| Compound | Symmetry | Functional | Remark | E_f [eV atom⁻¹] |
|---|---|---|---|---|
| VPF | Cmmm | PBE | not the ground state; doubtful: it includes the strain energy of another functional's geometry | -1.2 |
| monoclinic tantalum(V) oxybromide (TaOBr3) | C2/m | rVV10 | - | -1.7 |
| rhombohedral BiGeInS4 | R3m | LDA | - | -0.5 |
| monoclinic lithium cesium molybdate (CsLiMoO4) | Cm | PBEsol | - | -2.1 |
| trigonal Al2Cu9Ru | P-3m1 | r2SCAN | - | 0.0 |
| orthorhombic ordered Ba0.5Sr0.5SnS3 | Imm2 | MACE-MPA-0 (machine-learned potential) | - | -1.0 |
| hexagonal AgCuEu2P2 | P-6m2 | PBEsol | - | -0.9 |
| orthorhombic ordered YAlGe0.75Si0.25 | Amm2 | LDA | - | -0.7 |
| tetragonal ordered Ga0.8Al0.2N | I-4 | PET-MAD-S 1.6+D3(BJ) (machine-learned potential) | - | -0.9 |
| NbVSi2 | Immm | PBEsol | - | -0.4 |
| orthorhombic CuOPbS | Pmmm | SevenNet-0 (machine-learned potential) | - | -0.3 |
| rhombohedral Al2Se2Te | R3m | r2SCAN+D3(BJ) | doubtful: it includes the strain energy of another functional's geometry | -0.7 |